| Formula | Space group | Method | Result |
|---|---|---|---|
| Zn3GeO5 | P-1 | r2SCAN meta-GGA | volume 13.3 Å^3/atom |
| Y5AsP3 | Cm | HSE06 hybrid DFT | calculated energy band gap 0.00 eV |